{"compound": "SiC", "space_group": "F-43m", "system": "in tension along [100], other stresses relaxed", "method": "RPBE", "true tensile stress σ at ε = 15% [GPa]": 51.2, "true tensile stress σ at ε = 17.5% [GPa]": 58.9, "true tensile stress σ at ε = 20% [GPa]": 66.0, "true tensile stress σ at ε = 22.5% [GPa]": 72.2, "true tensile stress σ at ε = 25% [GPa]": 77.5, "true tensile stress σ at ε = 27.5% [GPa]": 81.7}
{"compound": "Si", "space_group": "Fd-3m", "system": "in tension along [221], other stresses relaxed", "method": "RPBE", "true tensile stress σ at ε = 15% [GPa]": 17.3, "true tensile stress σ at ε = 17.5% [GPa]": 18.5, "true tensile stress σ at ε = 20% [GPa]": 19.1, "true tensile stress σ at ε = 22.5% [GPa]": 19.1, "true tensile stress σ at ε = 23.8% [GPa]": 19.1, "true tensile stress σ at ε = 25% [GPa]": 16.8}
{"compound": "Ta", "space_group": "Im-3m", "system": "in tension along [210], other stresses relaxed", "method": "r2SCAN", "true tensile stress σ at ε = 15% [GPa]": 16.3, "true tensile stress σ at ε = 17.5% [GPa]": 17.4, "true tensile stress σ at ε = 18.8% [GPa]": 17.1, "true tensile stress σ at ε = 20% [GPa]": 15.3}
{"compound": "In", "space_group": "I4/mmm", "system": "body-centred tetragonal structure, in tension along [100], other stresses relaxed", "method": "PBEsol", "remark": "in r2SCAN the structure is unstable, or nearly so, even before it's strained; so low a stress is rough, and there may be a later peak; the structure may change to another form before the highest stress; past the peak, where the crystal may have given way", "true tensile stress σ at ε = 2.5% [GPa]": 0.07}
{"compound": "AlNi", "space_group": "Pm-3m", "system": "under a constant hydrostatic pressure of 8 GPa, in tension along [100], other stresses relaxed, stress and strain counted from the hydrostatic state", "method": "r2SCAN", "true tensile stress σ at ε = 1% [GPa]": 1.32, "true tensile stress σ at ε = 2.5% [GPa]": 2.91, "true tensile stress σ at ε = 5% [GPa]": 4.97, "true tensile stress σ at ε = 7.5% [GPa]": 6.71, "true tensile stress σ at ε = 10% [GPa]": 8.09, "true tensile stress σ at ε = 12.5% [GPa]": 9.20}
{"compound": "Rh", "space_group": "Fm-3m", "system": "in uniaxial strain normal to (100), lateral lattice held", "method": "PBEsol", "true tensile stress σ at ε = 1.2% [GPa]": 5.47, "true tensile stress σ at ε = 3% [GPa]": 12.9, "true tensile stress σ at ε = 6% [GPa]": 23.2, "true tensile stress σ at ε = 9% [GPa]": 31.3}
{"compound": "AlN", "space_group": "P6₃mc", "system": "periodically ordered alloy containing 1 C_N per 8 N lattice sites, wurtzite structure, neutral Al8N7C cell of symmetry Cm, in tension along [0001], other stresses relaxed", "method": "RPBE", "remark": "the cell distorts with no load, and only one orientation of that was followed", "true tensile stress σ at ε = 14.2% [GPa]": 33.7, "true tensile stress σ at ε = 15% [GPa]": 33.7, "true tensile stress σ at ε = 15.6% [GPa]": 33.2, "true tensile stress σ at ε = 16.2% [GPa]": 32.3}
{"compound": "TiN", "space_group": "Fm-3m", "system": "in tension along [100], other stresses relaxed", "method": "RPBE", "true tensile stress σ at ε = 1% [GPa]": 4.79, "true tensile stress σ at ε = 2.5% [GPa]": 10.8, "true tensile stress σ at ε = 5% [GPa]": 18.6, "true tensile stress σ at ε = 7.5% [GPa]": 24.1}
{"compound": "Cu", "space_group": "Fm-3m", "system": "under a constant hydrostatic pressure of 8 GPa, in tension along [111], other stresses relaxed, stress and strain counted from the hydrostatic state", "method": "r2SCAN", "remark": "past the first instability in r2SCAN", "true tensile stress σ at ε = 12.5% [GPa]": 25.0, "true tensile stress σ at ε = 15% [GPa]": 27.7, "true tensile stress σ at ε = 17.5% [GPa]": 29.5, "true tensile stress σ at ε = 20% [GPa]": 30.6, "true tensile stress σ at ε = 22.5% [GPa]": 31.4, "true tensile stress σ at ε = 25% [GPa]": 31.6}
{"compound": "TaN", "space_group": "Fm-3m", "system": "in tension along [100], other stresses relaxed", "method": "RPBE", "remark": "in r2SCAN the structure is unstable, or nearly so, even before it's strained", "true tensile stress σ at ε = 1% [GPa]": 5.97, "true tensile stress σ at ε = 2.5% [GPa]": 12.7, "true tensile stress σ at ε = 5% [GPa]": 18.8, "true tensile stress σ at ε = 7.5% [GPa]": 21.1, "true tensile stress σ at ε = 10% [GPa]": 22.2, "true tensile stress σ at ε = 11.3% [GPa]": 22.5}
{"compound": "Al₂O₃", "space_group": "R-3c", "system": "corundum-type structure, in tension along [0001], other stresses relaxed", "method": "r2SCAN", "remark": "past the first instability in r2SCAN", "true tensile stress σ at ε = 15% [GPa]": 60.3, "true tensile stress σ at ε = 17.5% [GPa]": 66.0, "true tensile stress σ at ε = 20% [GPa]": 67.3, "true tensile stress σ at ε = 21.2% [GPa]": 66.7, "true tensile stress σ at ε = 22.5% [GPa]": 62.9}
{"compound": "GaN", "space_group": "P6₃mc", "system": "wurtzite structure, under a constant hydrostatic pressure of 8 GPa, in tension along [2-1-10], other stresses relaxed, stress and strain counted from the hydrostatic state", "method": "PBEsol", "true tensile stress σ at ε = 1% [GPa]": 2.87, "true tensile stress σ at ε = 2.5% [GPa]": 7.01, "true tensile stress σ at ε = 5% [GPa]": 13.4, "true tensile stress σ at ε = 7.5% [GPa]": 19.2, "true tensile stress σ at ε = 10% [GPa]": 24.2, "true tensile stress σ at ε = 12.5% [GPa]": 28.4}